Hf5Fe4Zn (P4/mmm, tetragonal) / DFT-PBEsol (remark: doubtful) / mean density of states in a window of roughly ±0.2 eV centred on EF 0.473 states/eV per atom
MgZn5S5Te (P3m1), neutral S vacancy (site 1 of 5), 48-atom cell, from the pure elements / r²SCAN+D3(BJ)-ATM / E_f 4.45 eV
Ca3Ag2Zn (Cmmm), (100) surface, 12.8 Å film / DFT (r2SCAN) / calculated E_gap 0.00 eV
Ta2MoPd(1 1 0) (P4/mmm, tetragonal), 9.1 Å thick film / hybrid DFT (HSE06) / work function 4.53 eV
Mo3ReSe8 (Imm2, orthorhombic) / mBEEF / mean density of states in a window of roughly ±0.4 eV centred on EF 0.232 states/eV per atom
Ta2Pt3S2Se8 (P-1, triclinic), Nb substituting for Ta (Nb_Ta), substituted fraction x = 1/4 / r²SCAN+D3(BJ) / mean density of states in a window of roughly ±0.4 eV centred on EF 0.275 states/eV per atom
Tl4In3GaC6 (Pm, monoclinic) / OFR2 (remark: doubtful: it includes the strain energy of another functional's geometry) / energy of mixing ΔE_mix (reference states: In3Ga5C6 and Tl5In3C6, both in space group Pm) 24.90 meV/atom
Ti2Cr2CN3 (R-3m, rhombohedral) / DFT (r2SCAN) / mean density of states in a window of roughly ±0.4 eV centred on EF 0.489 states/eV per atom / spin polarisation near the Fermi level 39.36 % / maximum atom-resolved spin moment 2.371 Bohr magnetons
LaRh2GaGe (I4mm, tetragonal), Si substituting for Ga (Si_Ga), substituted fraction x = 1/5 / HISS / mean density of states in a window of roughly ±0.4 eV centred on EF 0.337 states/eV per atom
Mo2Ru3Co2 (P3m1, trigonal) / DFT-PBEsol / mean density of states in a window of roughly ±0.4 eV centred on EF 1.057 states/eV per atom / spin polarisation near the Fermi level -7.10 % / maximum atom-resolved spin moment 1.557 Bohr magnetons
Ni3PtS4 (Fmmm) / TASK / mean density of states in a window of roughly ±0.4 eV centred on EF 0.349 states/eV per atom
LaRuNiGa2(1 0 0) (P4/nmm, tetragonal), 6.5 Å thick film / DFT-PBEsol / work function 3.96 eV
ZnInGa(0 0 1) (C2/m, monoclinic), 6.0 Å thick film / DFT (r2SCAN) / work function 4.29 eV
YScNb2Ge2 (P4mm, tetragonal), neutral Ge-site vacancy (V_Ge) (next to 4 Nb, 1 Sc and 4 Y), 24 atoms/cell / DFT (r2SCAN) / mean density of states in a window of roughly ±0.4 eV centred on EF 0.860 states/eV per atom
Sc2SbBi(1 0 0) (Pbcm, orthorhombic), 8.3 Å thick film / N12 (remark: doubtful: it includes the strain energy of another functional's geometry) / E_surf 0.84 J/m^2
BaZrO3 (BZO) (I4/mcm, tetragonal), Na substituting for Ba (Na_Ba), x_Na = 25% / DFT-PBEsol / unit cell dimension a 5.891 Å / c-axis length 8.356 Å / ⟨dNN⟩ (dopant site, 12-fold coordination) 2.979 Å / volume change per atom -0.507 %
Mg2SiO4 (dimagnesium silicate) (P-3m1, trigonal), Pt substituting for Si (Pt_Si), substituted fraction x = 1/6 / hybrid DFT (HSE06) (remark: doubtful: a label or description may not fit the structure that was computed) / ⟨dNN⟩ (dopant site, 4-fold coordination) 2.006 Å
MoWPt4 (P6/mmm, hexagonal) / EAM (force field) / energy of mixing ΔE_mix (reference states: MoPt2 and WPt2, both in space group P6/mmm) -2.026 meV/atom
CsNa2Bi (Pmmn, orthorhombic), neutral Bi-site vacancy (V_Bi), 32 atoms/cell / optB88-vdW / calculated maximum bandgap in the neighbourhood of the Fermi energy 0.243 eV / calculated energy separation between the highest filled and lowest empty states 0.000 eV
Nb2Pt9Au (P4/mmm, tetragonal), Ti substituting for Nb (Ti_Nb), substituted fraction x = 1/8 / DFT (r2SCAN) / mean density of states in a window of roughly ±0.4 eV centred on EF 0.496 states/eV per atom
SrMg9Y2 (R-3m), neutral Mg-on-Y antisite, 48-atom cell / DFT (r2SCAN) / mean density of states in a window of roughly ±0.4 eV centred on EF 0.700 states/eV per atom
TaNb2CN2 (P3m1, trigonal) / DFT (r2SCAN) / mean density of states in a window of roughly ±0.4 eV centred on EF 0.300 states/eV per atom
Ta2Nb3Te4 (Cm) / hybrid DFT (HSE06) / calculated E_gap 0.00 eV
Ni4ZnO5(0 0 1) (Immm, orthorhombic), 21.9 Å thick film / DFT (r2SCAN) (remark: not the ground state) / maximum atom-resolved spin moment 1.702 Bohr magnetons
ZnCd4SeSTe3 (Cm, monoclinic) / DFT-PBEsol (remark: doubtful: the gap is so narrow that the bands may be inverted) / me* 0.05 m_e
CoPtNi2(1 0 0) (I-4m2, tetragonal), 5.4 Å thick film / DFT (r2SCAN) / spin polarisation near the Fermi level -71.78 % / maximum atom-resolved spin moment 2.216 Bohr magnetons
Ga2AlAsTe3 (Cm), (010) surface, 4.1 Å film / MS0 (remark: doubtful: it includes the strain energy of another functional's geometry) / E_surf 0.33 J/m^2
NbV4In (F-43m, cubic), neutral Nb-on-In antisite (Nb_In), relative to the pure elements, supercell of 24 atoms / DFT (LDA) (remark: doubtful: it includes the strain energy of another functional's geometry) / E_f -0.52 eV
MgCd2HgS4 (I-42m, tetragonal), Ag substituting for Mg (Ag_Mg), substituted fraction x = 1/4 / DFT (r2SCAN) (remark: doubtful) / total magnetic moment per cell 0.333 Bohr magnetons / maximum atom-resolved spin moment 0.065 Bohr magnetons
PbSn2SSe2(1 1 0) (I4/mmm, tetragonal), 14.8 Å thick film / DFT-PBEsol / CBM depth below vacuum 3.86 eV
Zr5Ge3 (P63/mcm, hexagonal), Sn substituting for Zr (Sn_Zr) (8-fold site), substituted fraction x = 1/20 / hybrid DFT (HSE06) / mean density of states in a window of roughly ±0.4 eV centred on EF 0.390 states/eV per atom
W2Co3Pt4 (C2/m) / DFT-PBEsol / ΔHf -0.20 eV per atom